Calculated properties

PBE0-D3(BJ) predicts that gaseous [ZnF2]2 has a shortest Zn-F distance, centre to ligand of 1.739 angstrom, a maximum centre–ligand Zn–F bond distance of 1.918 angstrom, an IAO atomic charge at the Zn centre of 1.57 e, a Bader charge of the central Zn atom of 1.44 e and a distance between the two central atoms of 2.911 angstrom.